DFT results

1. Mg2O3V (No. 164), temperature: 300, mass of: V, mass: 24.3: Boltzmann equation in the hybrid HSE06, with V's mass set to 24.3 (remark: without scattering by spins) lattice thermal conductivity along b at 300 K by the Boltzmann equation in HSE06, with one element's mass changed 39.05 W/(m K), lattice thermal conductivity along c at 300 K by the Boltzmann equation in HSE06, with one element's mass changed 40.82 W/(m K)
2. CuSc5Se4 (No. 87), temperature: 300, grain: 20, mass of: Cu, mass: 197.0: Boltzmann equation in the hybrid HSE06, with Cu's mass set to 197 (remark: without scattering by electrons; metallic, and in good metals electrons carry most of the heat; the lattice part leaves out scattering by electrons, so may be too high) lattice thermal conductivity along b at 300 K by the Boltzmann equation in HSE06, with one element's mass changed 7.17 W/(m K), lattice thermal conductivity along c at 300 K by the Boltzmann equation in HSE06, with one element's mass changed 15.02 W/(m K), mean lattice thermal conductivity in grains of 20 nm at 300 K by the Boltzmann equation in HSE06, with one element's mass changed 4.18 W/(m K)
3. CaFeOSe (No. 62), temperature: 300, mass of: Se, mass: 16.0: Boltzmann equation in the hybrid HSE06, with Se's mass set to 16 (remark: without scattering by spins) lattice thermal conductivity along b at 300 K by the Boltzmann equation in HSE06, with one element's mass changed 7.17 W/(m K), lattice thermal conductivity along c at 300 K by the Boltzmann equation in HSE06, with one element's mass changed 4.90 W/(m K)
4. O4PtV (No. 65), temperature: 300, mass of: Pt, mass: 51.0: Boltzmann equation in the hybrid HSE06, with Pt's mass set to 51 (remark: without scattering by spins) lattice thermal conductivity along b at 300 K by the Boltzmann equation in HSE06, with one element's mass changed 29.07 W/(m K), lattice thermal conductivity along c at 300 K by the Boltzmann equation in HSE06, with one element's mass changed 66.83 W/(m K)
5. CrMn2O6Sb (No. 146), temperature: 300, mass of: Mn, mass: 220.0: Boltzmann equation in the hybrid HSE06, with Mn's mass set to 220 (remark: without scattering by spins) lattice thermal conductivity along b at 300 K by the Boltzmann equation in HSE06, with one element's mass changed 7.34 W/(m K), lattice thermal conductivity along c at 300 K by the Boltzmann equation in HSE06, with one element's mass changed 5.78 W/(m K)
6. Er4Si3 (I-43d), temperature: 300, mass of: Si, mass: 87.5: Boltzmann equation in the hybrid HSE06, with Si's mass set to 87.5 (remark: without scattering by electrons; metallic, and in good metals electrons carry most of the heat; the lattice part leaves out scattering by electrons, so may be too high) lattice thermal conductivity along b at 300 K by the Boltzmann equation in HSE06, with one element's mass changed 3.34 W/(m K), lattice thermal conductivity along c at 300 K by the Boltzmann equation in HSE06, with one element's mass changed 3.34 W/(m K)
7. AuTeY2 (No. 63), temperature: 300, mass of: Au, mass: 89.0: Boltzmann equation in the hybrid HSE06, with Au's mass set to 89 (remark: without scattering by electrons; metallic, and in good metals electrons carry most of the heat; the lattice part leaves out scattering by electrons, so may be too high) lattice thermal conductivity along b at 300 K by the Boltzmann equation in HSE06, with one element's mass changed 2.39 W/(m K), lattice thermal conductivity along c at 300 K by the Boltzmann equation in HSE06, with one element's mass changed 7.21 W/(m K)
8. EuGd2Te4 (No. 10), temperature: 300, mass of: Eu, mass: 40.1: Boltzmann equation in the hybrid HSE06, with Eu's mass set to 40.1 (remark: without scattering by spins) lattice thermal conductivity along b at 300 K by the Boltzmann equation in HSE06, with one element's mass changed 3.34 W/(m K), lattice thermal conductivity along c at 300 K by the Boltzmann equation in HSE06, with one element's mass changed 1.93 W/(m K)
9. CuTe3Y4 (No. 65), temperature: 300, mass of: Cu, mass: 300.0: Boltzmann equation in the hybrid HSE06, with Cu's mass set to 300 (remark: without scattering by electrons; metallic, and in good metals electrons carry most of the heat; the lattice part leaves out scattering by electrons, so may be too high) lattice thermal conductivity along b at 300 K by the Boltzmann equation in HSE06, with one element's mass changed 5.33 W/(m K), lattice thermal conductivity along c at 300 K by the Boltzmann equation in HSE06, with one element's mass changed 6.45 W/(m K)
10. orthorhombic CrO4V (No. 63), temperature: 300, grain: 50, mass of: O, mass: 78.0: Boltzmann equation in the hybrid HSE06, with O's mass set to 78 (remark: without scattering by spins) lattice thermal conductivity along b at 300 K by the Boltzmann equation in HSE06, with one element's mass changed 15.10 W/(m K), lattice thermal conductivity along c at 300 K by the Boltzmann equation in HSE06, with one element's mass changed 14.97 W/(m K), mean lattice thermal conductivity in grains of 50 nm at 300 K by the Boltzmann equation in HSE06, with one element's mass changed 7.00 W/(m K)
11. La2InTe (Cmcm), temperature: 300, mass of: La, mass: 40.0: Boltzmann equation in the hybrid HSE06, with La's mass set to 40 (remark: without scattering by electrons; metallic, and in good metals electrons carry most of the heat; the lattice part leaves out scattering by electrons, so may be too high) lattice thermal conductivity along b at 300 K by the Boltzmann equation in HSE06, with one element's mass changed 4.67 W/(m K), lattice thermal conductivity along c at 300 K by the Boltzmann equation in HSE06, with one element's mass changed 12.65 W/(m K)
12. AsCrO6Sn (No. 102), temperature: 300, mass of: Sn, mass: 63.5: Boltzmann equation in the hybrid HSE06, with Sn's mass set to 63.5 (remark: without scattering by spins) lattice thermal conductivity along b at 300 K by the Boltzmann equation in HSE06, with one element's mass changed 31.14 W/(m K), lattice thermal conductivity along c at 300 K by the Boltzmann equation in HSE06, with one element's mass changed 42.28 W/(m K)